Computed values

1. gaseous As(OH)2⁻, singlet, anion of: dihydroxoarsenic: ωB97X-D3(BJ) As-O distance (center to ligand) 1.874 Å, O-As-O angle 98 degrees